{"compound": "SrPd4Sn6", "space_group": "I-42m", "method": "r²SCAN", "Pd 4d electron count per atom (filled states)": 9.4, "occupied Pd 4d band centre relative to EF [eV]": -3.75, "Sn 5s electron count per atom (filled states)": 1.5, "occupied Sn 5s band centre relative to EF [eV]": -7.49, "Sn 5p electron count per atom (filled states)": 2.6, "occupied Sn 5p band centre relative to EF [eV]": -3.18}
{"compound": "C5H4N4O", "space_group": "P21/c", "method": "r2SCAN+rVV10", "C 2p electron count per atom (filled states)": 2.7, "occupied C 2p band center relative to the valence band maximum [eV]": -4.90, "H 1s electron count per atom (filled states)": 0.6, "occupied H 1s band center relative to the valence band maximum [eV]": -6.03, "O 2p electron count per atom (filled states)": 4.6, "occupied O 2p band center relative to the valence band maximum [eV]": -4.17}
{"compound": "V5GaB2", "space_group": "I4/mcm", "method": "r²SCAN", "V 3d electron count per atom (filled states)": 3.9, "occupied V 3d band centre relative to EF [eV]": -1.63, "Ga 4s electron count per atom (filled states)": 1.2, "occupied Ga 4s band centre relative to EF [eV]": -7.07, "Ga 4p electron count per atom (filled states)": 2.7, "occupied Ga 4p band centre relative to EF [eV]": -2.45}
{"compound": "MgInVS4", "space_group": "Imma", "method": "r²SCAN", "In 5s electron count per atom (filled states)": 0.9, "occupied In 5s band center relative to the valence band maximum [eV]": -6.51, "In 5p electron count per atom (filled states)": 1.6, "V 3d electron count per atom (filled states)": 3.5, "occupied V 3d band center relative to the valence band maximum [eV]": -1.68, "S 3p electron count per atom (filled states)": 4.9}
{"compound": "CaHfSb", "space_group": "P4/nmm", "method": "r2SCAN+rVV10", "Hf 5d electron count per atom (filled states)": 3.3, "occupied Hf 5d band centre relative to EF [eV]": -1.48, "Sb 5s electron count per atom (filled states)": 1.6, "occupied Sb 5s band centre relative to EF [eV]": -9.89, "Sb 5p electron count per atom (filled states)": 4.3, "occupied Sb 5p band centre relative to EF [eV]": -3.10}
{"compound": "YbNiIn2", "space_group": "Cmcm", "method": "r²SCAN", "Yb 5d electron count per atom (filled states)": 1.9, "occupied Yb 5d band centre relative to EF [eV]": -3.24, "Yb 4f electron count per atom (filled states)": 13.7, "occupied Yb 4f band centre relative to EF [eV]": -0.27, "Ni 3d electron count per atom (filled states)": 8.9, "occupied Ni 3d band centre relative to EF [eV]": -1.64}
{"compound": "CaSnGeO5", "space_group": "C2/c", "method": "r²SCAN", "Ge 4p electron count per atom (filled states)": 1.0, "occupied Ge 4p band center relative to the valence band maximum [eV]": -3.83, "O 2p electron count per atom (filled states)": 5.1, "occupied O 2p band center relative to the valence band maximum [eV]": -2.09}
{"compound": "YAgSe2", "space_group": "P3m1", "method": "r2SCAN+rVV10", "Ag 4d electron count per atom (filled states)": 9.8, "occupied Ag 4d band center relative to the valence band maximum [eV]": -3.35, "Y 4d electron count per atom (filled states)": 1.8, "Se 4p electron count per atom (filled states)": 4.8, "occupied Se 4p band center relative to the valence band maximum [eV]": -2.45}